First-principles data

At the r2SCAN, against HSE06's band edges level, the Cu_i defect in 9R-barium metasilicate shows a defect's donor level, below the conduction-band bottom of 1.56 eV, a defect's acceptor level, above the valence-band top of 3.75 eV and a defect's deepest level, from the nearer band edge of 1.56 eV.
At the r2SCAN, against HSE06's band edges level, the Br_i defect in cubic In3AlP4 (space group P-43m) shows a defect's donor level, below the conduction-band bottom of 0.72 eV and a defect's deepest level, from the nearer band edge of 0.72 eV.
At the r2SCAN, against HSE06's band edges level, the Pd_Si defect in tetragonal CaSiP2 (space group P41212) shows a defect's donor level, below the conduction-band bottom of 1.23 eV, a defect's acceptor level, above the valence-band top of 0.81 eV and a defect's deepest level, from the nearer band edge of 0.81 eV.
According to r2SCAN+rVV10, against HSE06's band edges, the C_i defect in tetradymite-type Bi2Te2Se (space group R-3m) has a defect's donor level, below the conduction-band bottom of 0.27 eV and a defect's deepest level, from the nearer band edge of 0.27 eV.
At the r2SCAN, against HSE06's band edges level, the F_i defect in monoclinic Ba2ZnO3 (space group C2/c) shows a defect's donor level, below the conduction-band bottom of 3.22 eV, a defect's acceptor level, above the valence-band top of 1.19 eV and a defect's deepest level, from the nearer band edge of 1.19 eV.
According to r2SCAN+rVV10, against HSE06's band edges, Na on Zn's site in HgZn3Se4 (space group Pmn21) has a defect's donor level, below the conduction-band bottom of 1.59 eV, a defect's acceptor level, above the valence-band top of 0.10 eV and a defect's deepest level, from the nearer band edge of 0.10 eV.
According to r2SCAN, against HSE06's band edges, the Nb_Al defect in orthorhombic Al2SnO5 (space group Cmcm) has a defect's donor level, below the conduction-band bottom of 0.43 eV and a defect's deepest level, from the nearer band edge of 1.61 eV.
According to r2SCAN+rVV10, against HSE06's band edges, interstitial Ag in monoclinic GaTe (space group C2/m) has a defect's donor level, below the conduction-band bottom of 0.46 eV, a defect's acceptor level, above the valence-band top of 1.22 eV and a defect's deepest level, from the nearer band edge of 0.46 eV.
At the r2SCAN, against HSE06's band edges level, vanadium replacing Sc in cubic La3Sc5O12 (space group Ia-3d) shows a defect's donor level, below the conduction-band bottom of 1.44 eV, a defect's deepest level, from the nearer band edge of 2.06 eV and a defect's acceptor level, above the valence-band top of 4.96 eV.
At the a hydrogen-like model (on r2SCAN's band mass) level, the K_i defect in bixbyite indium oxide (remark: a hydrogen-like estimate) shows a defect's donor level, below the conduction-band bottom of 0.03 eV and a defect's deepest level, from the nearer band edge of 0.03 eV.
According to r2SCAN, against HSE06's band edges, the P_S defect in orthorhombic scandium(III) sulfide (Sc2S3) (space group Fddd) has a defect's donor level, below the conduction-band bottom of 1.23 eV, a defect's deepest level, from the nearer band edge of 0.79 eV, a defect's acceptor level, above the valence-band top of 0.79 eV, a defect's classical barrier to capture of 0.29 eV and a peak energy of the acceptor's emission of 0.74 eV.
At the a hydrogen-like model (on r2SCAN's band mass) level, the Mg_i defect in inverse spinel zinc orthostannate (space group Imma) (remark: a hydrogen-like estimate) shows a defect's donor level, below the conduction-band bottom of 0.03 eV and a defect's deepest level, from the nearer band edge of 0.11 eV.
According to a hydrogen-like model (on r2SCAN's band mass), the Li_i defect in verbeekite (palladium diselenide) (remark: a hydrogen-like estimate) has a defect's donor level, below the conduction-band bottom of 0.01 eV and a defect's deepest level, from the nearer band edge of 0.01 eV.
At the r2SCAN, against HSE06's band edges level, vanadium replacing Mo in monoclinic CaMo2O7 (space group P21) shows a defect's donor level, below the conduction-band bottom of 3.30 eV, a defect's acceptor level, above the valence-band top of 1.80 eV and a defect's deepest level, from the nearer band edge of 1.80 eV.
According to r2SCAN, against HSE06's band edges, the V_N defect in orthorhombic Hf3O3N2 (space group Cmcm) has a defect's donor level, below the conduction-band bottom of 0.71 eV, a defect's acceptor level, above the valence-band top of 3.95 eV and a defect's deepest level, from the nearer band edge of 2.03 eV.
At the r2SCAN+rVV10, against HSE06's band edges level, the Mg_i defect in cinnabar (mercury sulfide) (space group P3221) shows a defect's donor level, below the conduction-band bottom of 0.64 eV and a defect's deepest level, from the nearer band edge of 0.64 eV.